{"compound": "wurtzite GaN", "space_group": "P63mc", "system": "Sn on Ga's site next to interstitial F, charge +1, C1 symmetry", "method": "PBEsol at r²SCAN's lattice", "bond length F-Ga (the shortest at the defect) [Å]": 1.911}